Computed values

crystal  system  method  remark  result
CH3CH2I on Ru(0001) + 3.1 Me-amd/nm² precoverage  1.59 nm² cell, Me-amd: N,N'-dimethylacetamidinate  r²SCAN+rVV10//rev-vdW-DF2  the same calculation in rev-vdW-DF2 missed its lab check on clean surfaces  adsorption energy (negative values indicate binding) -0.86 eV
a shorted capacitor of wurtzite Al0.75Y0.25N (0001) between Hf-ended HfN(111) electrodes  8 cation planes thick, ordered alloy with zigzag chains of the rarer cation, rock-salt HfN strained to fit the film, abrupt single-domain model  PBEsol on r²SCAN+rVV10 geometries  the same calculation in HSE06 missed its lab check  conduction-band offset from the electrode Fermi level (P away from the interface) 0.36 eV; EC − EF at the interface that the polarisation points towards 0.83 eV; depth of the valence-band maximum below the electrode Fermi level (P away from the interface) 2.38 eV; EF − EV at the interface that the polarisation points towards 1.91 eV
O vacancy near the interface of nitrided SiO2 on 4H-SiC(11-20)  a-SiO2 side, 5.3 Å from interface 1, site with 2 Si nearest neighbors  TASK  one site in one model; shallow levels aren't counted  stable charge state q for all Fermi levels in the 4H-SiC gap 0.00 e
reactant complex of the gas-phase protolysis Pt(CH3)2(cod) + CH3CH2OH → Pt(CH3CH2O)(CH3)(cod) + CH4  singlet; cod: 1,5-cyclooctadiene  ωB97X-D3(BJ)  -  Pt–C distance (bond broken in the reaction) 2.06 Å; Mayer bond order (MBO) of the Pt–C bond cleaved during the reaction 0.97; H–O distance (bond broken in the reaction) 0.97 Å; Mayer bond order (MBO) of the H–O bond cleaved during the reaction 0.85; r_Pt–O (bond formed during the reaction) 3.36 Å; Pt-O Mayer bond order (bond formed by the reaction) 0.07